CZGS (Ama2) was studied in MGGAC, where its electronic DOS in a window of about ±0.4 eV centered on the Fermi energy equals 0.296 states/eV per atom.

CsClF6 (R-3) was studied in DD-r2SCANH, where its calculated band gap equals 7.04 eV.

ordered Mo0.25W0.75Rh2 (Cm) (Imm2-type ordering) was studied in BEEF-vdW, where its electronic DOS in a window of about ±0.4 eV centered on the Fermi energy equals 0.765 states/eV per atom.

Within PET-OMat-S (machine-learned potential), Co4AgRu5 (P4/mmm) is found to have a G_VRH of 95.77 GPa, a VRH-averaged elastic modulus E of 249.2 GPa, an elastic tensor component C11 of 358.2 GPa, an elastic tensor component C12 of 109.0 GPa, an elastic tensor component C13 of 167.9 GPa and an elastic tensor component C33 of 276.1 GPa.